First-principles data

At the DD-RSH-CAM level, La on Mg's site in MgZnO2 in Pmc21 (an ordered alloy) shows a closest lanthanum–oxygen distance, charge state +1 of 2.23 angstrom and a La displacement from the ideal lattice site, charge state +1 of 0.04 angstrom.